According to r2SCAN, a neutral tungsten vacancy in HfWZn4 in F-43m, no. 216 (24-atom cell) has a mean outward relaxation of the nearest neighbours around the defect of 0.028 angstrom and a largest host-atom relaxation distance of 0.039 angstrom.
According to r2SCAN, a neutral antimony vacancy (site 4 of 4) in FeNiSb6 in C2/m, no. 12 (32-atom cell) has a mean outward relaxation of the nearest neighbours around the defect of 0.082 angstrom and a largest host-atom relaxation distance of 0.413 angstrom.
At the r2SCAN level, a neutral aluminum vacancy in Zr3W3Al2C4 in P-3m1, no. 164 (48-atom cell) shows a mean outward relaxation of the nearest neighbours around the defect of -0.004 angstrom and a largest host-atom relaxation distance of 0.045 angstrom.
According to r2SCAN, a neutral nickel vacancy in inverse spinel NiMn2O4 in Imma, no. 74 (28-atom cell) has a mean outward relaxation of the nearest neighbours around the defect of 0.113 angstrom and a largest host-atom relaxation distance of 0.135 angstrom.
At the HSE06 level, a neutral oxygen vacancy (site 5 of 5) in Ca2VMnO7 in Cm, no. 8 (33-atom cell) shows a mean outward relaxation of the nearest neighbours around the defect of 0.166 angstrom and a largest host-atom relaxation distance of 0.762 angstrom.
At the r2SCAN level, a neutral Mo vacancy in Mo3S3Br in R-3 (28-atom cell) shows a mean outward relaxation of the nearest neighbours around the defect of -0.048 angstrom and a largest host-atom relaxation distance of 0.289 angstrom.
According to r2SCAN, a neutral tungsten vacancy (site 3 of 4) in Ti2W4CN5 in P3m1, no. 156 (48-atom cell) has a mean outward relaxation of the nearest neighbours around the defect of 0.059 angstrom and a largest host-atom relaxation distance of 0.193 angstrom.
At the r2SCAN level, a neutral tin antisite on the silver site (site 1 of 2) in Ag6InSn in P-6m2, no. 187 (24-atom cell) shows a mean outward relaxation of the nearest neighbours around the defect of 0.053 angstrom and a largest host-atom relaxation distance of 0.109 angstrom.
According to r2SCAN, a neutral sodium vacancy (site 2 of 2) in Na3Sr2CaSb2Bi in Amm2, no. 38 (36-atom cell) has a mean outward relaxation of the nearest neighbours around the defect of -0.058 angstrom and a largest host-atom relaxation distance of 0.252 angstrom.
According to PBEsol, a neutral Ag vacancy (7-fold site) in BaAg8Te6 in R-3 (30-atom cell) has a mean outward relaxation of the nearest neighbours around the defect of -0.336 angstrom and a largest host-atom relaxation distance of 0.803 angstrom.
According to PBEsol, a neutral selenium vacancy (3-fold site) in Ti4MnSe8 in I-4m2, no. 119 (26-atom cell) has a mean outward relaxation of the nearest neighbours around the defect of 0.531 angstrom and a largest host-atom relaxation distance of 0.598 angstrom.
At the PBEsol level, a neutral Br vacancy in Ba2CN2BrI in Cm (28-atom cell) shows a mean outward relaxation of the nearest neighbours around the defect of -0.017 angstrom and a largest host-atom relaxation distance of 0.209 angstrom.